First-principles data

Within rev-vdW-DF2, the reaction Ru(CH3)Cp(CO)2* + H* → RuCp(CO)2* + CH4* on Ru(0001) (remark: this method missed its lab check; the path may rise further; only an estimate, as no saddle converged) is found to have an Ea relative to separately adsorbed reactants of 1.27 eV. the conversion of surface-bound Al(CH₃)₃F and MoF₅ into surface-bound Al(CH₃)₂F and Mo(CH₃)F₅ on Mo(110) was studied in optB88-vdW//rev-vdW-DF2 (remark: the same calculation in rev-vdW-DF2 missed its lab check; the barrier may be far too high, as the path may not begin at the reactant's lowest pose; only an estimate, as no saddle converged; a reactant or product has no intact minimum), where its Ea relative to separately adsorbed reactants equals 1.82 eV.